DFT results

Task: estimate the r2SCAN result for EuCaLi4Ge2 (space group Pmm2).
Answer: E_form -0.50 eV per atom

Task: estimate the r2SCAN result for LaRu2CP (space group Cmcm).
Answer: elastic constant C44 53.8 GPa, elastic constant C55 83.6 GPa and elastic constant C66 83.6 GPa